{"compound": "Bi2TeS2", "space_group": "Pnma", "method": "r2SCAN+rVV10", "K0 [GPa]": 22}
{"compound": "Pt5Ag7", "space_group": "No. 6", "method": "r2SCAN+D4, from the optical spectrum", "intraband plasma energy ħω_p [eV]": 5.19}
{"compound": "popovite (Cu5O2(AsO4)2)", "method": "r2SCAN+U, from the elastic constants", "polycrystalline longitudinal sound velocity [km s⁻¹]": 5.34, "polycrystalline shear wave velocity vs [km s⁻¹]": 2.90, "ΘD (elastic) [K]": 409}
{"compound": "SrMg2Cu9", "space_group": "P63/mmc", "method": "r2SCAN", "mean interband contribution to Im ε between 800 and 2500 nm": 53.6, "volume-normalized absorption cross-section of a small spherical particle in water, averaged over λ = 700–1350 nm [μm² per μm³]": 2.3, "volume-normalized absorption cross-section of a small spherical particle in water, averaged over λ = 400–700 nm [μm² per μm³]": 23.0}
{"compound": "Pt2Se3", "space_group": "No. 12", "method": "r2SCAN", "magnetic moment per atom [Bohr magnetons per atom]": 0.00}
{"compound": "BaGe2O5", "space_group": "No. 15", "method": "r2SCAN", "rigidity modulus [GPa]": 25, "modulus of elasticity [GPa]": 64}
{"compound": "BeGa2O4", "space_group": "No. 148", "method": "r2SCAN", "magnetic moment per atom [Bohr magnetons per atom]": 0.00}
{"compound": "BaCu2GeS4", "space_group": "No. 152", "method": "r2SCAN+rVV10", "K0 [GPa]": 67}
{"compound": "La3TlC", "space_group": "No. 221", "method": "r2SCAN", "rigidity modulus [GPa]": 39, "modulus of elasticity [GPa]": 96}
{"compound": "BaPdIn2", "space_group": "Cmcm", "method": "r2SCAN+rVV10", "rigidity modulus [GPa]": 23, "modulus of elasticity [GPa]": 58}
{"compound": "Nd3NS3", "space_group": "Pnma", "method": "r2SCAN with independent particles and HSE06's gap, at long wavelengths", "static birefringence Δn (IPA)": 0.012, "long-wavelength refractive index (IPA)": 2.57}
{"compound": "TlMn3S6", "space_group": "No. 164", "method": "r2SCAN", "remark": "the magnetic order is undecided", "largest atom-resolved magnetic moment [Bohr magnetons]": 3.24, "spontaneous magnetization [T]": 0.56, "absolute value of the spin polarization at EF [%]": 73, "energy advantage of parallel spin alignment over the best alternative arrangement [meV per magnetic atom]": 1}